Calculations on the (111) surface plane of Zr3NiAl2N (Fd-3m, #227) (nonmagnetic calculation) with PBEsol yield a γ_surf of 2.07 J/m2.
Calculations on the (100) surface plane of Si2O3Se (Ima2, #46) with r2SCAN+rVV10 yield a γ_surf of 1.52 J/m2.
With r2SCAN, we obtain for the (111) surface plane of LiIn2S4 (Fd-3m, #227) a γ_surf of 0.16 J/m2.
Calculations on the (110) surface plane of zinc-blende indium antimonide with r2SCAN yield a γ_surf of 0.45 J/m2.